First-principles data

Q: What does r2SCAN+rVV10 give for ThS₂Br₂ [No. 12]?
A: The mean Bader basin volume (Th) is 20.2 Å³, the mean Bader basin volume (S) is 29.9 Å³ and the mean Bader basin volume (Br) is 36.7 Å³.

Q: What does DFT-r2SCAN give for YCoGa3Ge [I4mm]?
A: The mean Bader basin volume (Y) is 15.2 Å³, the mean Bader basin volume (Co) is 14.8 Å³, the mean Bader basin volume (Ga) is 16.9 Å³ and the mean Bader basin volume (Ge) is 22.6 Å³.

Task: estimate the DFT-r2SCAN result for PtCuZn₂ [No. 139].
Answer: mean Bader basin volume (Pt) 19.5 Å³, mean Bader basin volume (Cu) 11.6 Å³ and mean Bader basin volume (Zn) 11.2 Å³

Task: estimate the DFT-r2SCAN result for Nd₄Re₂O₁₁ [No. 86].
Answer: mean Bader basin volume (Nd) 16.2 Å³, mean Bader basin volume (Re) 9.8 Å³ and mean Bader basin volume (O) 13.0 Å³

Q: What does DFT-r2SCAN give for CaMg3In7 [Cmcm]?
A: The mean Bader basin volume (Ca) is 14.9 Å³, the mean Bader basin volume (Mg) is 8.8 Å³ and the mean Bader basin volume (In) is 33.3 Å³.

Task: estimate the r2SCAN+U result for YPu2F11 [Ibam].
Answer: mean Bader basin volume (Y) 11.9 Å³, mean Bader basin volume (Pu) 15.8 Å³ and mean Bader basin volume (F) 15.4 Å³

Task: estimate the r2SCAN+rVV10 result for C₆H₁₀FNO₄ [No. 2].
Answer: mean Bader basin volume (C) 6.7 Å³, mean Bader basin volume (H) 4.9 Å³, mean Bader basin volume (O) 17.1 Å³, mean Bader basin volume (N) 14.0 Å³ and mean Bader basin volume (F) 14.4 Å³

Q: What does r2SCAN+rVV10 give for C₃H₆ClNO [No. 14]?
A: The mean Bader basin volume (C) is 7.5 Å³, the mean Bader basin volume (H) is 4.9 Å³, the mean Bader basin volume (O) is 16.4 Å³, the mean Bader basin volume (N) is 17.3 Å³ and the mean Bader basin volume (Cl) is 31.0 Å³.

Q: What does r2SCAN+U give for CsCu₂F₄ [No. 15]?
A: The mean Bader basin volume (Cs) is 33.6 Å³, the mean Bader basin volume (Cu) is 13.6 Å³ and the mean Bader basin volume (F) is 14.3 Å³.

Task: estimate the r2SCAN+rVV10 result for RbNbCl6 [C2/c].
Answer: mean Bader basin volume (Rb) 27.6 Å³, mean Bader basin volume (Nb) 10.7 Å³ and mean Bader basin volume (Cl) 29.1 Å³

Q: What does DFT-r2SCAN give for Mg14HfBi [P-6m2]?
A: The mean Bader basin volume (Mg) is 16.4 Å³, the mean Bader basin volume (Hf) is 81.0 Å³ and the mean Bader basin volume (Bi) is 52.0 Å³.

Task: estimate the DFT-r2SCAN result for trilithium hexafluorogallate [No. 33].
Answer: mean Bader basin volume (Li) 2.9 Å³, mean Bader basin volume (Ga) 6.4 Å³ and mean Bader basin volume (F) 13.8 Å³

Task: estimate the DFT-r2SCAN result for Nb₃Se₄ [No. 12].
Answer: mean Bader basin volume (Nb) 14.8 Å³ and mean Bader basin volume (Se) 24.7 Å³

Q: What does r2SCAN+rVV10 give for Sc5BiSb4 [Immm]?
A: The mean Bader basin volume (Sc) is 12.3 Å³, the mean Bader basin volume (Bi) is 39.3 Å³ and the mean Bader basin volume (Sb) is 38.5 Å³.

Task: estimate the r2SCAN+rVV10 result for SbCl3 [Pnma].
Answer: mean Bader basin volume (Sb) 21.8 Å³ and mean Bader basin volume (Cl) 30.2 Å³

Q: What does DFT-r2SCAN give for KCuTiSeS₂ [No. 11]?
A: The mean Bader basin volume (K) is 20.6 Å³, the mean Bader basin volume (Cu) is 12.7 Å³, the mean Bader basin volume (Ti) is 9.2 Å³, the mean Bader basin volume (Se) is 31.4 Å³ and the mean Bader basin volume (S) is 27.4 Å³.